DFT results

Crystal; Symmetry; System; Functional; Result
Ti6Fe7; R-3m; -; MACE-MPA-0 (machine-learned potential); "shear modulus (Hill average) 48.01 GPa; Young's modulus (Hill average) 129.1 GPa; elastic constant C11 233.9 GPa; elastic constant C12 116.4 GPa; elastic constant C13 99.83 GPa; elastic constant C33 166.2 GPa"
Nb2MoCu; P4/mmm; -; PET-OMat-S (machine-learned potential); "shear modulus (Hill average) 63.90 GPa; Young's modulus (Hill average) 171.5 GPa; elastic constant C11 285.5 GPa; elastic constant C12 140.1 GPa; elastic constant C13 130.6 GPa; elastic constant C33 254.7 GPa"
Hf2Mn3Ni; R-3m; -; PET-OMat-S (machine-learned potential); "shear modulus (Hill average) 66.29 GPa; Young's modulus (Hill average) 178.1 GPa; elastic constant C11 279.1 GPa; elastic constant C12 168.1 GPa; elastic constant C13 134.7 GPa; elastic constant C33 273.5 GPa"
Ca₃BaSe₄; Cmmm, orthorhombic; on the lattice of BaCa3S4; MACE-MPA-0 (machine-learned potential); "shear modulus (Hill average) 35.90 GPa; Young's modulus (Hill average) 92.41 GPa; Poisson's ratio (Hill average) 0.287; longitudinal speed of sound in a polycrystal 5.129 km/s; transverse speed of sound in a polycrystal 2.803 km/s; elastic Debye temperature 313.9 K"